Within r²SCAN, a Ga atom (neighbours O at 1.82, 1.88 and 1.90 Å; nearest metal Zn at 2.80 Å; 3.0 Å from the defect) with the most spin in its sphere at an O vacancy holding one H (charge 0; as H on metal; the missing O was bonded to 2 Ga and 1 Zn; nearest metals Ga at 1.9 Å, Zn at 2.5 Å, Ga at 2.9 Å, Ga at 3.0 Å and In at 3.6 Å) in a-InGaZnO4 (remark: not checked against measurements; a learned potential made the glass; this method's Ga and In couplings were 30 to 70% too small in two measured radicals; the isotropic part lacks core polarization; this form is never the stable one in HSE06) is found to have an isotropic hyperfine parameter for ⁶⁹Ga of 2130 MHz, a ⁶⁹Ga principal hyperfine coupling (smallest in magnitude) of 2054 MHz, a ⁶⁹Ga hyperfine principal value (intermediate in magnitude) of 2056 MHz and a largest-magnitude ⁶⁹Ga A-tensor principal component of 2279 MHz. A Ga atom (neighbours O at 1.89, 1.92, 1.94 and 2.03 Å; nearest metal Ga at 2.96 Å; 1.88 Å from the defect) with the most spin in its sphere at an O vacancy (charge +1; the missing O was bonded to 3 Ga; nearest metals Ga at 1.6 Å, Ga at 1.8 Å, Ga at 1.9 Å, Ga at 3.3 Å and Zn at 3.5 Å) in amorphous gallium zinc oxide with an atomic Ga:Zn ratio of 2:1 was studied in LAK on r2SCAN geometries (remark: not checked against measurements; a learned potential made the glass; it may ionize in a larger cell; the isotropic part lacks core polarization; this form is never the stable one in HSE06), where its isotropic hyperfine parameter for ⁶⁹Ga equals 1364 MHz, its ⁶⁹Ga principal hyperfine coupling (smallest in magnitude) equals 1316 MHz, its ⁶⁹Ga hyperfine principal value (intermediate in magnitude) equals 1319 MHz and its largest-magnitude ⁶⁹Ga A-tensor principal component equals 1457 MHz. A Ga atom (neighbours O at 1.83, 1.85 and 1.88 Å; H at 1.60 Å; nearest metal Ga at 3.10 Å; 1.6 Å from the defect) at an O vacancy holding one H (charge 0; as H on metal; the missing O was bonded to 2 In and 2 Ga; nearest metals Ga at 1.9 Å, Ga at 2.1 Å, In at 2.2 Å, In at 2.6 Å and Ga at 3.4 Å) in amorphous indium gallium oxide with an atomic In:Ga ratio of 2:1 was studied in HSE06 on r2SCAN geometries (remark: not checked against measurements; a learned potential made the glass; it may ionize in a larger cell; this method's Ga and In couplings were 30 to 70% too small in two measured radicals; the isotropic part lacks core polarization; this form is never the stable one in HSE06), where its isotropic hyperfine parameter for ⁶⁹Ga equals 356 MHz, its ⁶⁹Ga principal hyperfine coupling (smallest in magnitude) equals 340 MHz, its ⁶⁹Ga hyperfine principal value (intermediate in magnitude) equals 340 MHz and its largest-magnitude ⁶⁹Ga A-tensor principal component equals 387 MHz. A Ga atom (neighbours O at 1.84, 1.86, 1.86, 1.94 and 2.10 Å; nearest metal Ga at 2.87 Å; 4.7 Å from the defect) at an O vacancy holding one H (charge 0; as H on metal; the missing O was bonded to 3 Ga; nearest metals Ga at 1.4 Å, Ga at 1.8 Å, Ga at 2.6 Å, Ga at 3.4 Å and Ga at 3.5 Å) in amorphous Ga2O3 was studied in LAK on r2SCAN geometries (remark: not checked against measurements; a learned potential made the glass; the isotropic part lacks core polarization; this form is never the stable one in HSE06), where its isotropic hyperfine parameter for ⁶⁹Ga equals 58.8 MHz, its ⁶⁹Ga principal hyperfine coupling (smallest in magnitude) equals 55.9 MHz, its ⁶⁹Ga hyperfine principal value (intermediate in magnitude) equals 56.0 MHz and its largest-magnitude ⁶⁹Ga A-tensor principal component equals 64.5 MHz. A Ga atom (neighbours O at 1.89, 1.95, 1.95, 1.95 and 2.01 Å; nearest metal Ga at 3.10 Å; 2.7 Å from the defect) at interstitial H (charge 0; as H on metal; nearest metals Zn at 1.8 Å, Ga at 2.6 Å, Ga at 2.7 Å, Ga at 2.8 Å and Ga at 2.9 Å) in amorphous gallium zinc oxide with an atomic Ga:Zn ratio of 1:1 was studied in r²SCAN (remark: a learned potential made the glass; this method's Ga and In couplings were 30 to 70% too small in two measured radicals; the isotropic part lacks core polarization; this form is never the stable one in HSE06), where its isotropic hyperfine parameter for ⁶⁹Ga equals -16.8 MHz, its ⁶⁹Ga principal hyperfine coupling (smallest in magnitude) equals -16.1 MHz, its ⁶⁹Ga hyperfine principal value (intermediate in magnitude) equals -17.0 MHz and its largest-magnitude ⁶⁹Ga A-tensor principal component equals -17.3 MHz. Within HSE06 on r2SCAN geometries, a Ga atom (neighbours O at 1.89, 1.89, 1.92, 2.01 and 2.02 Å; H at 2.14 Å; nearest metal Ga at 2.91 Å; 2.14 Å from the defect) at interstitial H (charge 0; as H on metal; nearest metals Zn at 2.0 Å, Ga at 2.1 Å, Ga at 2.6 Å, Ga at 2.9 Å and Ga at 3.2 Å) in amorphous In-Ga-Zn oxide (In:Ga:Zn = 1:4:1) (remark: a learned potential made the glass; this method's Ga and In couplings were 30 to 70% too small in two measured radicals; the isotropic part lacks core polarization; this form is never the stable one in HSE06) is found to have an isotropic hyperfine parameter for ⁶⁹Ga of -100 MHz, a ⁶⁹Ga principal hyperfine coupling (smallest in magnitude) of -93.0 MHz, a ⁶⁹Ga hyperfine principal value (intermediate in magnitude) of -103 MHz and a largest-magnitude ⁶⁹Ga A-tensor principal component of -104 MHz. A Ga atom (neighbours O at 1.82, 1.83, 1.86 and 1.88 Å; H at 2.19 Å; nearest metal Ga at 3.01 Å; 2.19 Å from the defect) at interstitial H (charge 0; as H on metal; nearest metals Zn at 1.9 Å, Ga at 1.9 Å, Ga at 2.2 Å, Ga at 2.9 Å and Zn at 2.9 Å) in amorphous gallium zinc oxide with an atomic Ga:Zn ratio of 5:1 was studied in r²SCAN (remark: a learned potential made the glass; this method's Ga and In couplings were 30 to 70% too small in two measured radicals; the isotropic part lacks core polarization; this form is never the stable one in HSE06), where its isotropic hyperfine parameter for ⁶⁹Ga equals -58.7 MHz, its ⁶⁹Ga principal hyperfine coupling (smallest in magnitude) equals -56.6 MHz, its ⁶⁹Ga hyperfine principal value (intermediate in magnitude) equals -59.1 MHz and its largest-magnitude ⁶⁹Ga A-tensor principal component equals -60.2 MHz. A Ga atom (neighbours O at 1.84, 1.86 and 1.86 Å; nearest metal Zn at 3.02 Å; 1.82 Å from the defect) with the most spin in its sphere at an O vacancy (charge +1; the missing O was bonded to 1 In, 1 Ga and 2 Zn; nearest metals Ga at 1.8 Å, Zn at 2.2 Å, Zn at 2.3 Å, In at 2.5 Å and Zn at 3.5 Å) in amorphous In-Ga-Zn oxide (In:Ga:Zn = 2:1:3) was studied in r²SCAN (remark: not checked against measurements; a learned potential made the glass; this method's Ga and In couplings were 30 to 70% too small in two measured radicals; the isotropic part lacks core polarization; this form is never the stable one in HSE06), where its isotropic hyperfine parameter for ⁶⁹Ga equals 1417 MHz, its ⁶⁹Ga principal hyperfine coupling (smallest in magnitude) equals 1354 MHz, its ⁶⁹Ga hyperfine principal value (intermediate in magnitude) equals 1356 MHz and its largest-magnitude ⁶⁹Ga A-tensor principal component equals 1540 MHz. A Ga atom (neighbours O at 1.87, 1.90, 1.92, 2.01 and 2.02 Å; nearest metal Ga at 2.88 Å; 5.08 Å from the defect) at an O vacancy (charge +1; the missing O was bonded to 1 In, 2 Ga and 1 Zn; nearest metals Ga at 1.8 Å, In at 2.4 Å, Ga at 2.4 Å, Zn at 2.4 Å and Ga at 3.5 Å) in amorphous multicomponent oxide with In, Ga and Zn cations in a mole ratio of 1:2:1 was studied in LAK on r2SCAN geometries (remark: not checked against measurements; a learned potential made the glass; the isotropic part lacks core polarization; this form is never the stable one in HSE06), where its isotropic hyperfine parameter for ⁶⁹Ga equals 48.4 MHz, its ⁶⁹Ga principal hyperfine coupling (smallest in magnitude) equals 46.4 MHz, its ⁶⁹Ga hyperfine principal value (intermediate in magnitude) equals 46.6 MHz and its largest-magnitude ⁶⁹Ga A-tensor principal component equals 52.3 MHz. A Ga atom (neighbours O at 1.84, 1.93, 1.93 and 1.95 Å; nearest metal Ga at 3.03 Å; 1.9 Å from the defect) at an O vacancy (charge +1; the missing O was bonded to 1 In and 2 Ga; nearest metals In at 1.9 Å, Ga at 1.9 Å, Ga at 2.3 Å, Ga at 3.1 Å and Ga at 3.7 Å) in amorphous In-Ga oxide (In:Ga = 1:2) was studied in HSE06 on r2SCAN geometries (remark: not checked against measurements; a learned potential made the glass; this method's Ga and In couplings were 30 to 70% too small in two measured radicals; the isotropic part lacks core polarization; this form is never the stable one in HSE06), where its isotropic hyperfine parameter for ⁶⁹Ga equals 849 MHz, its ⁶⁹Ga principal hyperfine coupling (smallest in magnitude) equals 814 MHz, its ⁶⁹Ga hyperfine principal value (intermediate in magnitude) equals 816 MHz and its largest-magnitude ⁶⁹Ga A-tensor principal component equals 919 MHz. A Ga atom (neighbours O at 1.83, 1.83, 1.84 and 1.86 Å; nearest metal Ga at 2.84 Å; 4.58 Å from the defect) at an O vacancy (charge +1; the missing O was bonded to 1 In and 2 Ga; nearest metals Ga at 1.8 Å, In at 1.9 Å, Ga at 2.8 Å, Ga at 3.2 Å and Ga at 3.6 Å) in amorphous multicomponent oxide with In, Ga and Zn cations in a mole ratio of 2:3:1 was studied in HSE06 on r2SCAN geometries (remark: not checked against measurements; a learned potential made the glass; this method's Ga and In couplings were 30 to 70% too small in two measured radicals; the isotropic part lacks core polarization; this form is never the stable one in HSE06), where its isotropic hyperfine parameter for ⁶⁹Ga equals 25.3 MHz, its ⁶⁹Ga principal hyperfine coupling (smallest in magnitude) equals 23.6 MHz, its ⁶⁹Ga hyperfine principal value (intermediate in magnitude) equals 24.1 MHz and its largest-magnitude ⁶⁹Ga A-tensor principal component equals 28.1 MHz. Within r²SCAN, a Ga atom (neighbours O at 1.85, 1.88 and 1.90 Å; nearest metal Ga at 3.14 Å; 1.73 Å from the defect) with the most spin in its sphere at an O vacancy (charge +1; the missing O was bonded to 2 Ga and 1 Zn; nearest metals Ga at 1.7 Å, Ga at 2.2 Å, Ga at 3.1 Å, Zn at 3.3 Å and Zn at 3.4 Å) in amorphous multicomponent oxide with In, Ga and Zn cations in a mole ratio of 1:1:2 (remark: not checked against measurements; a learned potential made the glass; this method's Ga and In couplings were 30 to 70% too small in two measured radicals; the isotropic part lacks core polarization; this form is never the stable one in HSE06) is found to have an isotropic hyperfine parameter for ⁶⁹Ga of 1509 MHz, a ⁶⁹Ga principal hyperfine coupling (smallest in magnitude) of 1458 MHz, a ⁶⁹Ga hyperfine principal value (intermediate in magnitude) of 1459 MHz and a largest-magnitude ⁶⁹Ga A-tensor principal component of 1610 MHz. Within LAK on r2SCAN geometries, a Ga atom (neighbours O at 1.83, 1.83 and 1.92 Å; nearest metal In at 3.05 Å; 1.63 Å from the defect) with the most spin in its sphere at an O vacancy (charge +1; the missing O was bonded to 2 In, 1 Ga and 1 Zn; nearest metals Ga at 1.6 Å, In at 2.2 Å, In at 2.3 Å, Zn at 2.6 Å and Ga at 3.2 Å) in amorphous multicomponent oxide with In, Ga and Zn cations in a mole ratio of 3:1:1 (remark: not checked against measurements; a learned potential made the glass; the structure isn't a minimum in HSE06; it may ionize in a larger cell; the isotropic part lacks core polarization; this form is never the stable one in HSE06) is found to have an isotropic hyperfine parameter for ⁶⁹Ga of 2351 MHz, a ⁶⁹Ga principal hyperfine coupling (smallest in magnitude) of 2280 MHz, a ⁶⁹Ga hyperfine principal value (intermediate in magnitude) of 2283 MHz and a largest-magnitude ⁶⁹Ga A-tensor principal component of 2490 MHz. Within r²SCAN, a Ga atom (neighbours O at 1.81, 1.82 and 1.82 Å; nearest metal Ga at 2.78 Å; 1.75 Å from the defect) at an O vacancy (charge +1; the missing O was bonded to 2 Ga and 1 Zn; nearest metals Ga at 1.7 Å, Ga at 1.8 Å, Zn at 2.6 Å, Zn at 3.2 Å and Ga at 3.3 Å) in amorphous multicomponent oxide with In, Ga and Zn cations in a mole ratio of 1:3:6 (remark: not checked against measurements; a learned potential made the glass; this method's Ga and In couplings were 30 to 70% too small in two measured radicals; the isotropic part lacks core polarization; this form is never the stable one in HSE06) is found to have an isotropic hyperfine parameter for ⁶⁹Ga of 667 MHz, a ⁶⁹Ga principal hyperfine coupling (smallest in magnitude) of 611 MHz, a ⁶⁹Ga hyperfine principal value (intermediate in magnitude) of 612 MHz and a largest-magnitude ⁶⁹Ga A-tensor principal component of 778 MHz. A Ga atom (neighbours O at 1.78, 1.79 and 1.90 Å; nearest metal In at 2.93 Å; 1.79 Å from the defect) at an O vacancy (charge +1; the missing O was bonded to 1 In and 2 Ga; nearest metals In at 1.5 Å, Ga at 1.8 Å, Ga at 3.5 Å, Ga at 3.5 Å and In at 3.5 Å) in amorphous In-Ga oxide (In:Ga = 1:1) was studied in HSE06 on r2SCAN geometries (remark: not checked against measurements; a learned potential made the glass; this method's Ga and In couplings were 30 to 70% too small in two measured radicals; the isotropic part lacks core polarization; this form is never the stable one in HSE06), where its isotropic hyperfine parameter for ⁶⁹Ga equals 523 MHz, its ⁶⁹Ga principal hyperfine coupling (smallest in magnitude) equals 474 MHz, its ⁶⁹Ga hyperfine principal value (intermediate in magnitude) equals 475 MHz and its largest-magnitude ⁶⁹Ga A-tensor principal component equals 618 MHz. Within HSE06 on r2SCAN geometries, a Ga atom (neighbours O at 1.81, 1.83 and 1.85 Å; nearest metal Zn at 2.80 Å; 1.88 Å from the defect) with the most spin in its sphere at an O vacancy (charge +1; the missing O was bonded to 1 Ga and 2 Zn; nearest metals Zn at 1.8 Å, Ga at 1.9 Å, Zn at 2.3 Å, Zn at 3.5 Å and Zn at 3.6 Å) in amorphous In-Ga-Zn oxide (In:Ga:Zn = 1:1:4) (remark: not checked against measurements; a learned potential made the glass; this method's Ga and In couplings were 30 to 70% too small in two measured radicals; the isotropic part lacks core polarization; this form is never the stable one in HSE06) is found to have an isotropic hyperfine parameter for ⁶⁹Ga of 997 MHz, a ⁶⁹Ga principal hyperfine coupling (smallest in magnitude) of 936 MHz, a ⁶⁹Ga hyperfine principal value (intermediate in magnitude) of 938 MHz and a largest-magnitude ⁶⁹Ga A-tensor principal component of 1117 MHz.